Simulation summary

When an In atom (bonded to 6 O; 3.18 Å from the defect) at interstitial H (charge -1; as a hydroxyl; nearest metals Ga at 2.6 Å, Zn at 2.6 Å, Zn at 2.8 Å, In at 2.9 Å and In at 3.1 Å) in glassy InGaZnO4 is calculated with r2SCAN meta-GGA (remark: not checked against measurements; a learned potential made the glass; metals trap two of the electrons, and in HSE06 such forms are almost never as stable as charge +1; without the cell's charged background, about 0.2 eV higher per unit of positive charge; with the core hole its sign may differ), the initial-state chemical shift of the In 1s binding energy from its mean in the defect-free film is -0.08 eV and the ΔEB(In 1s, initial state) with respect to the same site in the defect-free cell is 0.00 eV.
We ran HSE06 hybrid DFT on N interstitial in a stack of amorphous HfO2 between two TiN(001) electrodes (2.2 Å from the electrode's outer plane at interface 1, 8.6×10¹³ per cm²) (remark: one site in one model; the defect moves or rebonds away from this site; includes a wider rearrangement of the stack; only its sign was checked against measurements) and found that its ΔΦB,n (> 0 when the effective work function increases) is 0.69 eV.
When the aqueous cleavage of the Ge-N bond of Ge(OH)3-NHGeH3 (a cluster model of germanium oxynitride) by H3PO4 (3 further explicit waters, etchant at 1 mol/L, associative path) is calculated with ωB97M-V/C-PCM//B3LYP-D4 (remark: this method missed its lab check), the relative Gibbs energy of the pre-reactive complex (25 °C, separated reactants as zero) is 12.5 kJ mol⁻¹, the relative Gibbs energy of TS1 (Ge-O formation, 25 °C, separated reactants taken as zero) is 11.4 kJ mol⁻¹, the G_rel of the intermediate (adduct, 25 °C, separated reactants as reference) is -28.4 kJ mol⁻¹, the ΔG of TS2 vs. separated reactants (Ge–N cleavage, 25 °C) is 13.5 kJ mol⁻¹ and the ΔG of the product complex vs. separated reactants (25 °C) is -22.4 kJ mol⁻¹.
We ran HSE06 hybrid DFT on interstitial Mg in wurtzite AlN [P63mc] (charge +2) and found that its d(Mg–N) for the 3 closest N atoms is 2.00 Å, its Mg–N bond-stretching force constant (3 nearest N neighbours) is 6.5 eV/Å², its d(Mg–Al) for the 3 closest Al atoms is 2.27 Å, its Mg–Al bond-stretching force constant (3 nearest Al neighbours) is 10.7 eV/Å², its distance from Mg to each of its 4th through 6th closest N neighbors is 2.29 Å and its Mg–N stretching force constant for the 4th to 6th nearest N atoms is -0.6 eV/Å².
We ran ωB97M-V//ωB97X-D3(BJ) on the gas-phase ion-pair formation e⁻ + Ir(EtCp)(CO) → Ir(EtCp)⁻ + CO⁺ + e⁻ (remark: not checked against measurements; a ground state's spin is unsure) and found that its thermochemical threshold at 0 K is 15.93 eV.
When the reaction HfCp(NMe2)3 → C11H22HfN3* + H* (by C-H scission; HfCp(NMe2)3 = (cyclopentadienyl)tris(dimethylamido)hafnium) at a full inhibitor layer of hexafluoroacetylacetone (enol) (bound by Hhfac → C5HO2F6* + ½ H2; 2.7 per nm²) on bare Cu(111) surface (1.48 nm² cell, gas at 10 Pa) is calculated with transition-state theory on r2SCAN+rVV10 (remark: not checked against measurements; a product has no bond to the surface, and might desorb; an unconfirmed saddle; the inhibitors move aside, over an unknown barrier; with estimated vibrations), the log10 of the rate constant of the reverse reaction in s⁻¹ at 250 °C is 3.7.
When TiO2 in the rutile structure ((100) film strained 50% of the way to the lattice of IrO2, space group Pnn2) is calculated with GGA-PBEsol (remark: not checked against measurements; functionals give different space groups), the strain energy relative to the unstrained cell is 39.0 meV per formula unit, the in-plane stress (σxx + σyy)/2 (tensile positive) is 4.5 GPa, the film in-plane strain set through the basal cell parameter (positive in tension) is -1.31 % and the c-parameter misfit strain imposed on the film plane (+ tensile, − compressive) is 3.66 %.
We ran PBEsol + transition-state theory with r2SCAN vibrations on an adatom of iridium on the (011)-oriented surface of MnP-type IrSi terminated by silicon atoms (ideal cut, lowest-energy termination) (remark: the same calculation in r2SCAN missed its lab check on pure metals' adatoms; the perfect crystal would probably distort at 0 K; a lower path may exist; the crystal distorts easily, so it may depend on the cell; may not be converged with the cell's size) and found that its log10 [δ_sD_s (cm³/s)] along [100], 100 °C, stoichiometric compound is -49.1, its log10 [δ_sD_s (cm³/s)] along [100], 300 °C, stoichiometric compound is -35.1 and its log10 [δ_sD_s (cm³/s)] along [100], 400 °C, stoichiometric compound is -31.2.
When the reaction Zr* + CO(g) → Zr(CO)* at a top Zr atom (originally bonded to 6 F) on β-phase ZrF4(-111) (1.80 nm² cell) is calculated with ωB97M-V//r2SCAN+rVV10 (remark: not checked against measurements), the reaction energy of ligand uptake is -0.21 eV.
When TiSi2 (Strukturbericht C54), (131) twin boundary, C on Si site (most stable site, one solute atom per 0.73 nm², with a the shortest axis and c the longest) is calculated with r2SCAN meta-GGA, the shortest C-Si distance from the solute is 1.80 Å, the shortest C-Ti distance from the solute is 2.16 Å, the q_Bader of the C solute is -2.52 e and the V_Vor(C solute) is 11.3 Å3.
We ran optB88-vdW//rev-vdW-DF2 on splitting of chemisorbed Mo(NO) into a molybdenum adatom and adsorbed NO on Mo(111) (remark: this method puts whole depositions too far uphill) and found that its reaction energy for separately adsorbed reactants and products is -0.19 eV.
When Sn substituting for Ni at the Σ3 (112)[1-10] symmetric tilt grain boundary in CsCl-type NiAl (1.24 solute atoms per nm²) is calculated with RPBE (remark: not checked against measurements), the lowest segregation energy relative to the same kind of site in bulk NiAl (negative if bound) is -0.67 eV.